Simulation summary

r²SCAN with HSE06 band edges run on orthorhombic MgGeN₂ (space group Pna2₁, #33), germanium antisite on the nitrogen site, site 4a: 0.1 0.14 0.41 (remark: further charges may be stable) finished: transition level above valence band (+2/+1) = 1.03 eV, transition level below conduction band (+2/+1) = 3.11 eV, transition level above valence band (+1/0) = 1.53 eV, transition level below conduction band (+1/0) = 2.61 eV, transition level above valence band (0/-1) = 2.84 eV, transition level below conduction band (0/-1) = 1.30 eV
r²SCAN+rVV10 with HSE06 band edges run on As2SeS2 (space group P21/c), Se on As's site, site 4e at 0.05 0.13 0.28 finished: transition level above valence band (+1/0) = 1.01 eV, transition level below conduction band (+1/0) = 0.78 eV, transition level above valence band (0/-1) = 1.09 eV, transition level below conduction band (0/-1) = 0.70 eV